- CrGa2S4 (P-3m1): r²SCAN+rVV10 E_form -0.9 eV atom⁻¹